Computed values

compound; symmetry; case; functional; result
Al2SiSe; I-42d; -; DFT (r2SCAN); lattice thermal conductivity in its best direction at 300 K by the Boltzmann equation in r2SCAN 18.49 W/(m K)
BaLaCuS₃; Pnma, no. 62; temperature: 300; DFT (r2SCAN); "lattice thermal conductivity in its best direction at 300 K by the Boltzmann equation in r2SCAN 2.25 W/(m K); mean lattice thermal conductivity with one isotope of each element at 300 K by the Boltzmann equation in r2SCAN 1.92 W/(m K); share of the heat-carrying phonons' scattering that is by four-phonon collisions at 300 K by the Boltzmann equation in r2SCAN 5.7 %; free path beyond which half of the heat is carried at 300 K by the Boltzmann equation in r2SCAN 26.5 nm; lattice thermal conductivity along a at 300 K by the Boltzmann equation in r2SCAN 1.78 W/(m K); lattice thermal conductivity along b at 300 K by the Boltzmann equation in r2SCAN 2.25 W/(m K)"